First-principles data

formula, symmetry, case, functional, result
Ca3MgCdO5, Cm, -, DFT-r2SCAN, net magnetic moment μ 0.00 Bohr magnetons per atom
Na8Al6H2Si6O27, P1, -, DFT-r2SCAN, calculated Eg 3.64 eV
BaMn2Bi2, P-3m1, -, DFT-HSE06, calculated minimum direct energy gap 1.05 eV
Fe2TiSi, Fm-3m, elements: metals, r2SCAN+rVV10, lowest antisite pair formation energy 2.06 eV
Zr3Ta6PbSnC7, P3m1, face: (1 0 6), DFT-r2SCAN, average surface energy γ_avg of the Wulff particle 0.68 J m-2; Wulff area fraction of the main facet family 71 %; flatness of the Wulff polyhedron 5.41; elongation of the Wulff shape 1; Wulff shape sphericity Ψ 0.57; E_form (5 nm NP) -0.573 eV per atom
CsLuSc2Zr2N6, P6_3/mmc, -, DFT-r2SCAN, bulk modulus 159 GPa
ε-Cu3Sn, Pmmn, (121) surface, r2SCAN+rVV10, work function φ 4.68 eV
KGaH3, P2_1/c, -, DFT-r2SCAN, bulk modulus 14 GPa